Computed values

formula; space group; case; experimental value; method; remark; result
wurtzite-derived zinc silicon nitride; -; -; -; DFT (LDA); -; "computed widest gap near the Fermi level 3.455 eV; computed gap between filled and empty levels 3.455 eV"
IrBa₈O₂; P1̄, No. 2; -; -; DFT (r2SCAN); -; density of states within about 0.4 eV of the Fermi level 0.842 states/eV per atom
Co₂Fe₆N (101) surface; I4/mmm, No. 139; 4.1 Å thin film; -; hybrid DFT (HSE06); doubtful: it includes the strain energy of another functional's geometry; surface energy 2.11 J/m²
AlLaGeO₅; C2/c, No. 15; V_Al⁰ defect, 48-atom supercell, elemental reference states; -; DFT-PBEsol; doubtful; formation energy 11.83 eV
Rb2LiCdF6; Fm-3m; Na substituting for Li, 1 in 4; -; DFT-PBEsol; -; substitution energy 0.49 eV
GaZnTiZr (100) surface; I4̄m2, No. 119; 6.2 Å thin film; -; vdW-DF2; doubtful: it includes the strain energy of another functional's geometry; surface energy 1.19 J/m²
Zn₂AgZr; Fm3̄m, No. 225; Mg_Zn defect, site fraction 1/16; -; DFT (r2SCAN); -; "lattice constant a 6.450 Å; mean distance from the doped site to its 8 nearest neighbours 2.876 Å; change in volume per atom 1.066 %"
Fe₅Si₃; Im3̄m, No. 229; -; Fe5Si3 (P63/mcm): band gap 0 eV (metallic, no gap); DFT-PBEsol; -; computed band gap 0.00 eV
NbCoTe2; Cmce; sheet, 1 layer; -; rVV10; -; work function 4.53 eV
ZnNbSc₂; P4/mmm, No. 123; -; -; DFT (r2SCAN); -; volume 19.5 Å³ per atom
HfYP₂ (112̄0) surface; R3̄m, No. 166; 5.7 Å thin film; -; DFT (LDA); -; work function 4.05 eV
Ga₅InSe₅S; Cm, No. 8; two-dimensional crystal, number of layers: 2; -; HISS; doubtful; electron effective mass 0.17 electron masses
AuCo₂Sc₅; Fmmm, No. 69; Au_Sc⁰ defect (site 3 of 3), 32-atom supercell, elemental reference states; -; DFT (r2SCAN); -; formation energy -0.26 eV
SnLaO; -; (100) thin film, thickness ≈ 10 Å, indices referred to the ordered cell, Lu substituted for the outermost La; -; rev-vdW-DF2; -; density of states within about 0.2 eV of the Fermi level 0.220 states/eV per atom
AlCrF₆ (112̄0) surface; R3̄, No. 148; 5.0 Å thin film; -; hybrid DFT (HSE06); -; ionization energy 10.11 eV
Na2Li2NpO5; Cm; (010) surface, 4.5 Å film; -; HSE12s; -; magnetic moment 0.10 μB per atom